formula  symmetry  system  theory  remark  result  experimental value
In2S3  C2/m  +2% biaxial strain in the (001) plane  hybrid DFT (HSE06)  -  computed smallest direct gap 1.860 eV  unstrained In2S3 (β, I41/amd): smallest direct gap 2.03 eV (300 K, optical)
Mo2RhIr  Pmmm  -  DFT (LDA)  doubtful: it includes the strain energy of another functional's geometry  energy of formation -0.26 eV/atom  -
MgMnC2O6  R-3  -  PET-OMat-S (machine-learned potential)  without LO-TO splitting  top optical phonon 1405 cm-1  -
KAlS2  C2/c  -  r2SCAN+D3(BJ)  -  hole mass (harmonic mean over directions) 2.371 m_e  -
BaMgOS  P63mc  -  PBEsol+D3(BJ)  -  hole mass (harmonic mean over directions) 3.256 m_e; shear modulus (Hill average) 26.08 GPa; Young's modulus (Hill average) 68.77 GPa; elastic constant C11 98.60 GPa; elastic constant C12 52.61 GPa  -
chalcopyrite AgTlSe2  -  -  PET-MAD-S 1.6 (machine-learned potential)  -  energy of formation -0.26 eV/atom  -
CuAg3In2  P2/m  -  SevenNet-l3i5 (machine-learned potential)  -  volume 18.6 Å³/atom  -
TiMoInC  P63mc  -  DFT (PBEsol)  -  phonon-limited resistivity at 300 K 25.9 μΩ cm  -
ScHf4Ti  Amm2  -  r2SCAN+SOC  -  computed band gap 0.00 eV  -
Ti3Co2Ir3  P-62m  -  SG4  -  volume 13.5 Å³/atom  -
FeGe2  P42/mnm  -  SevenNet-0 (machine-learned potential)  -  energy of formation -0.01 eV/atom  -
Ca4BiTeSBr  I-4m2  -  r2SCAN+D3(BJ)  doubtful  mean electron mass 0.39 m_e  -
Sn3GeS8  C2  -  DFT (r2SCAN)  -  mean electronic relative permittivity 5.101; long-wavelength refractive index (mean over directions) 2.259  -
Sc2RhSn  P4/mmm  -  DFT (PBEsol)  -  lowest optical phonon at the zone centre (negative if imaginary) 81.92 cm⁻¹  -
Mg3RhAg2  P4/mmm  -  DFT (PBEsol)  -  lattice constant a 3.156 Å; lattice constant c 10.02 Å; density 6.513 g/cm³; mean distance to the nearest neighbour 2.759 Å  -
tetragonal BaTiO3  -  -1.6% biaxial strain in the (110) plane  SOGGA  -  lowest optical phonon at the zone centre (negative if imaginary) -106.7 cm⁻¹; mean electronic relative permittivity 6.605; long-wavelength refractive index (mean over directions) 2.570  unstrained BaTiO3 (P4mm): electronic permittivity 5.8 (from n squared), refractive index 2.4 (average)
Zr5Ta  P-62m  -  DFT (PBEsol)  -  density of states within about 0.2 eV of the Fermi level 1.343 states/eV per atom  -
BiTeF  P63mc  -1% biaxial strain in the (0001) plane  PET-MAD-S 1.6 (machine-learned potential)  -  energy relative to the unstrained cell 1.597 meV/atom; mean in-plane stress, positive in tension -0.920 GPa  -
SrPb2SnO  P4/mmm  -  WC  doubtful  density of states within about 0.2 eV of the Fermi level 0.222 states/eV per atom  -
ordered BeTe0.25Se0.75  Amm2  -  DFT (r2SCAN)  -  static permittivity 7.7  -
BeCdSSe  Pmc21  -  DFT (PBEsol)  -  transverse speed of sound in a polycrystal 2.451 km/s; elastic Debye temperature 299.4 K  -
LiRuF6  P312  +3% biaxial strain in the (11-20) plane, other dimensions held  DFT (r2SCAN)  without LO-TO splitting  top optical phonon 646 cm-1  -
NaPbSeCl  R3m  -  DFT (r2SCAN)  -  energy of formation -1.30 eV/atom  -
Ag2La3In  P4/mmm  -  hybrid DFT (HSE06)  doubtful: the average over energy may be far from the value at the Fermi level itself, and can even change the other way  density of states within about 0.2 eV of the Fermi level 0.877 states/eV per atom  -
AuFeI4  I-4  on the lattice of AgFeI4  DFT (PBEsol)  -  lowest optical phonon at the zone centre (negative if imaginary) 25.35 cm⁻¹  -
Rb2PbO3  Cmc21  -  hybrid DFT (HSE06)  -  computed band gap 2.77 eV  -
MgAuZn2Se4  I-42m  +1.2% biaxial strain in the (001) plane  DFT (PBEsol)  -  lowest optical phonon at the zone centre (negative if imaginary) 37.23 cm⁻¹  -
La3H2FCl6  Cm  -  r2SCAN+D3(BJ)  -  mean distance from H to its 3 nearest neighbours 2.344 Å; mean distance from F to its 3 nearest neighbours 2.394 Å  -
HfTaNbC2  C2  -  DFT (r2SCAN)  -  density of states within about 0.4 eV of the Fermi level 0.304 states/eV per atom; highest zone-centre vibration of the computed cell 692.1 cm⁻¹; energy of mixing from HfNb2C2 and HfTa2C2 in the Immm structure -1.502 meV/atom  -
Cd2ZnHgTe4  Pm  -  OFR2  -  energy of formation -0.38 eV/atom  -
Ti4C2SSe  P-6m2  -  DFT (PBEsol)  -  bulk modulus 186 GPa  -
ZrSiO4  I-4m2  -  DFT (r2SCAN)  -  energy of formation -3.08 eV/atom  ZrSiO4 (zircon, I41/amd): formation enthalpy -2034.2 kJ/mol (298 K)